First-principles data

At the DFT-LDA level, ScTaO4 (space group P21) shows a theoretical minimum direct band gap of 3.130 eV.
According to DFT-LDA, NiClI (space group R3m) (at 2 GPa) has a highest spin magnetic moment among all atomic sites of 1.083 μB.
At the DFT (PBEsol) level, VFe<sub>5</sub>Co<sub>4</sub> (space group #123) (remark: doubtful) shows an average volume per atom of 11 Å³/atom.
At the DFT (r2SCAN) level, TiSiC2 (space group R3m) shows a lowest ω<sub>opt</sub>(Γ) (< 0 if imaginary) of 180.5 cm^-1, an average ε<sub>∞</sub> of 11.58 and a zero-frequency electronic refractive index (directional average) of 3.404.
At the DFT-LDA level, ordered Sn<sub>0.25</sub>Si<sub>0.75</sub>O<sub>2</sub> (space group #160) (remark: doubtful: it includes the strain energy of another functional's geometry) shows a ΔH<sub>f</sub> of -2.5 eV/atom.
At the LAK level, Sc2AlN3 (space group P-3m1) (remark: doubtful: it includes the strain energy of another functional's geometry) shows a ΔH<sub>f</sub> of -1.8 eV/atom.
According to DFT (r2SCAN), HfTa<sub>2</sub>Nb<sub>3</sub>C<sub>6</sub> (space group #8) has a theoretical band gap E<sub>g</sub> of 0.0 eV.
At the DFT (PBEsol) level, SnSi<sub>2</sub> (space group #156) shows a unit-cell parameter a of 4.107 Å, a unit-cell edge length c of 10.08 Å, a density of 3.946 g cm⁻³, a ⟨d<sub>NN</sub>⟩ of 2.467 Å and a shortest Sn nearest-neighbor distance of 2.548 Å.